Formula, System, Method, Remark, Stable charge state at the VBM of GaN [e], Thermodynamically stable charge state at E_F = E_CBM in GaN [e]
nitrogen vacancy near the SiO₂/GaN(11̄00) interface, "interface 2, 3.4 Å into GaN, 4×Ga coordination", HISS, one site in one model; shallow levels aren't counted, 3, -1